Simulation summary

ωB97M-V/SMD//B3LYP-D4 run on SiH3-SnH3 cluster model of SiGeSn in the second intermediate state of silicon–tin bond scission by OH⁻ in water, 3 further explicit waters, etchant at 1 mol/L, associative path; at this point: with the bond broken and a new group on the center finished: partial charge on the central Si from IAO population analysis = 1.04 e, net atomic charge of the leaving Sn from IAO population analysis = -0.14 e, Wiberg bond order (WBO) of the new silicon–oxygen bond = 0.76
ωB97M-V/SMD//B3LYP-D4 run on second intermediate in the aqueous cleavage of the Si-Si bond of Si(OH)2-Si on an edge of a ten-atom cage cut from silicon and capped with H, as on a (100) face (a cluster model of silicon) by HF, 3 further explicit waters, etchant at 1 mol/L, associative path; at this point: with the bond broken and a new group on the center finished: partial charge on the central Si from IAO population analysis = 1.62 e, net atomic charge of the leaving Si from IAO population analysis = -0.38 e, Wiberg bond order (WBO) of the new silicon–fluorine bond = 0.61
ωB97M-V/SMD//B3LYP-D4 run on second intermediate in the aqueous cleavage of the Si-Si bond of SiH2-SiH2 in the ring SiH2(SiH2)5 (a cluster model of amorphous silicon) by water, 3 further explicit waters, in pure water, associative path; at this point: with the bond broken and a new group on the center finished: partial charge on the central Si from IAO population analysis = 0.85 e, net atomic charge of the leaving Si from IAO population analysis = -0.33 e, Wiberg bond order (WBO) of the new silicon–oxygen bond = 0.71
ωB97M-V/SMD//B3LYP-D4 run on third intermediate in the aqueous cleavage of the Si-Si bond of SiH-Si at a corner of a ten-atom cage cut from silicon and capped with H, as on a (111) face (a cluster model of silicon) by F⁻, 3 further explicit waters, etchant at 1 mol/L, associative path; at this point: with the bond broken and a new group on the center finished: partial charge on the central Si from IAO population analysis = 0.75 e, net atomic charge of the leaving Si from IAO population analysis = -0.31 e
ωB97M-V/SMD//B3LYP-D4 run on the second intermediate in the aqueous cleavage of the Si-Si bond of Si(OH)3-SiH3 (a cluster model of silicon) by OH⁻, 1 further explicit water, etchant at 1 mol/L, associative path; at this point: with the bond broken and a new group on the center finished: partial charge on the central Si from IAO population analysis = 1.95 e, net atomic charge of the leaving Si from IAO population analysis = -0.28 e
ωB97M-V/SMD//B3LYP-D4 run on second intermediate in the aqueous cleavage of the Si-Si bond of SiH3-SiH3 (a cluster model of silicon) by OH⁻, 3 further explicit waters, etchant at 1 mol/L, associative path; at this point: with the bond broken and a new group on the center finished: partial charge on the central Si from IAO population analysis = 1.00 e, net atomic charge of the leaving Si from IAO population analysis = -0.23 e, Wiberg bond order (WBO) of the new silicon–oxygen bond = 0.74
ωB97M-V/SMD//B3LYP-D4 run on third transition state in the aqueous cleavage of the Si-Ge bond of Si(GeH3)3-GeH3 (a cluster model of SiGe) by F⁻, 3 further explicit waters, etchant at 1 mol/L, associative path; at this point: Si-O forms and H transfer finished: partial charge on the central Si from IAO population analysis = 0.70 e, net atomic charge of the leaving Ge from IAO population analysis = -0.14 e, Wiberg index of the developing Si···O bond = 0.39
ωB97M-V/SMD//B3LYP-D4 run on second intermediate in the aqueous cleavage of the Si-Si bond of SiHF-Si on an edge of a ten-atom cage cut from silicon and capped with H, as on a (100) face (a cluster model of silicon) by OH⁻, 3 further explicit waters, etchant at 1 mol/L, associative path; at this point: with the bond broken and a new group on the center finished: partial charge on the central Si from IAO population analysis = 1.29 e, net atomic charge of the leaving Si from IAO population analysis = -0.39 e, Wiberg bond order (WBO) of the new silicon–oxygen bond = 0.78
ωB97M-V/SMD//B3LYP-D4 run on fourth transition state in the aqueous cleavage of the Si-Sn bond of SiF3-SnH3 (a cluster model of SiGeSn) by HF, 3 further explicit waters, etchant at 1 mol/L, associative path; at this point: H transfer finished: partial charge on the central Si from IAO population analysis = 2.10 e, net atomic charge of the leaving Sn from IAO population analysis = 0.12 e
ωB97M-V/SMD//B3LYP-D4 run on fourth transition state in the aqueous oxidation of the Si-Sn bond of SiF3-SnH3 (a cluster model of SiGeSn) by HO2⁻, 3 further explicit waters, etchant at 1 mol/L, multistep oxidation; at this point: H transfer finished: partial charge on the central Si from IAO population analysis = 2.06 e, net atomic charge of the leaving Sn from IAO population analysis = -0.17 e
ωB97M-V/SMD//B3LYP-D4 run on second intermediate in the aqueous cleavage of the Si-Si bond of Si(OH)3-SiH3 (a cluster model of silicon) by water (helped by F⁻), 3 further explicit waters, etchant at 1 mol/L, associative path; at this point: with the bond broken and a new group on the center finished: partial charge on the central Si from IAO population analysis = 1.94 e, net atomic charge of the leaving Si from IAO population analysis = -0.27 e
ωB97M-V/SMD//B3LYP-D4 run on intermediate in the aqueous cleavage of the Si-Ge bond of Si(GeH3)3-GeH3 (a cluster model of SiGe) by water, 3 further explicit waters, in pure water, direct path with no adduct; at this point: with the bond broken and a new group on the center finished: partial charge on the central Si from IAO population analysis = 0.58 e, net atomic charge of the leaving Ge from IAO population analysis = -0.34 e, Wiberg bond order (WBO) of the new silicon–oxygen bond = 0.72
ωB97M-V/SMD//B3LYP-D4 run on third transition state in the aqueous cleavage of the Si-Si bond of Si(OSiH3)(SiH3)(OH)-SiH3 (a cluster model of silicon with oxygen) by OH⁻, 3 further explicit waters, etchant at 1 mol/L, associative path; at this point: H transfer finished: partial charge on the central Si from IAO population analysis = 1.51 e, net atomic charge of the leaving Si from IAO population analysis = -0.04 e
ωB97M-V/SMD//B3LYP-D4 run on second intermediate in the aqueous cleavage of the Si-Si bond of SiH2(OH)-SiH3 (a cluster model of silicon) by F⁻, 3 further explicit waters, etchant at 1 mol/L, associative path; at this point: with the bond broken and a new group on the center finished: partial charge on the central Si from IAO population analysis = 1.42 e, net atomic charge of the leaving Si from IAO population analysis = -0.21 e, Wiberg bond order (WBO) of the new silicon–fluorine bond = 0.58
ωB97M-V/SMD//B3LYP-D4 run on the third transition state in the aqueous cleavage of the Si-Si bond of Si(GeH3)(SiH3)(OH)-SiH3 (a cluster model of SiGe) by HF2⁻, 3 further explicit waters, etchant at 1 mol/L, associative path; at this point: 2 H transfers finished: partial charge on the central Si from IAO population analysis = 1.14 e, net atomic charge of the leaving Si from IAO population analysis = -0.17 e
ωB97M-V/SMD//B3LYP-D4 run on third transition state in the aqueous cleavage of the Si-Ge bond of Si(OH)3-GeH3 (a cluster model of SiGe) by water, 3 further explicit waters, in pure water, associative path; at this point: H transfer finished: partial charge on the central Si from IAO population analysis = 1.95 e, net atomic charge of the leaving Ge from IAO population analysis = -0.18 e
ωB97M-V/SMD//B3LYP-D4 run on the fourth transition state in the aqueous cleavage of the Si-Ge bond of SiH(GeH3)(OH)-GeH3 (a cluster model of SiGe) by HF2⁻, 3 further explicit waters, etchant at 1 mol/L, associative path; at this point: H transfer finished: partial charge on the central Si from IAO population analysis = 1.36 e, net atomic charge of the leaving Ge from IAO population analysis = -0.22 e
ωB97M-V/SMD//B3LYP-D4 run on SiH2F-GeH3 cluster model of SiGe in the second intermediate state of silicon–germanium bond scission by OH⁻ in water, 3 further explicit waters, etchant at 1 mol/L, associative path; at this point: with the bond broken and a new group on the center finished: partial charge on the central Si from IAO population analysis = 1.44 e, net atomic charge of the leaving Ge from IAO population analysis = -0.40 e, Wiberg bond order (WBO) of the new silicon–oxygen bond = 0.84
ωB97M-V/SMD//B3LYP-D4 run on the fourth transition state in the aqueous cleavage of the Si-Si bond of SiH2(OH)-Si(SiH3)2GeH3 (a cluster model of SiGe) by HF2⁻, 3 further explicit waters, etchant at 1 mol/L, associative path; at this point: H transfer finished: partial charge on the central Si from IAO population analysis = 1.43 e, net atomic charge of the leaving Si from IAO population analysis = -0.31 e
ωB97M-V/SMD//B3LYP-D4 run on intermediate in the aqueous oxidation of the Si-Sn bond of SiH2(OH)-SnH3 (a cluster model of SiGeSn) by H2O2, 3 further explicit waters, etchant at 1 mol/L, multistep oxidation; at this point: with the bond broken and a new group on the center finished: partial charge on the central Si from IAO population analysis = 1.36 e, net atomic charge of the leaving Sn from IAO population analysis = -0.15 e
ωB97M-V/SMD//B3LYP-D4 run on the second intermediate in the aqueous cleavage of the Si-H bond of Si(BH3⁻)(SiH3)(OH)-H (a cluster model of silicon with boron) by OH⁻, 3 further explicit waters, etchant at 1 mol/L, associative path; at this point: with the bond broken and a new group on the center (remark: continuum solvation is poor at so high a charge) finished: partial charge on the central Si from IAO population analysis = 1.19 e, net atomic charge of the leaving H from IAO population analysis = -0.54 e
ωB97M-V/SMD//B3LYP-D4 run on the second intermediate in the aqueous cleavage of the Si-Si bond of Si(SiH3)(OH)2-SiH3 (a cluster model of silicon) by water (helped by F⁻), 3 further explicit waters, etchant at 1 mol/L, associative path; at this point: with the bond broken and a new group on the center finished: partial charge on the central Si from IAO population analysis = 1.53 e, net atomic charge of the leaving Si from IAO population analysis = -0.25 e
ωB97M-V/SMD//B3LYP-D4 run on second intermediate in the aqueous cleavage of the Si-Ge bond of SiH2(OH)-Ge(GeH3)3 (a cluster model of SiGe) by F⁻, 3 further explicit waters, etchant at 1 mol/L, associative path; at this point: with the bond broken and a new group on the center finished: partial charge on the central Si from IAO population analysis = 1.44 e, net atomic charge of the leaving Ge from IAO population analysis = -0.43 e, Wiberg bond order (WBO) of the new silicon–fluorine bond = 0.60
ωB97M-V/SMD//B3LYP-D4 run on the third transition state in the aqueous cleavage of the Si-Sb bond of SiH2(OH)-SbH2 (a cluster model of antimony-doped silicon) by HF, 3 further explicit waters, etchant at 1 mol/L, associative path; at this point: H transfer finished: partial charge on the central Si from IAO population analysis = 1.45 e, net atomic charge of the leaving Sb from IAO population analysis = -0.31 e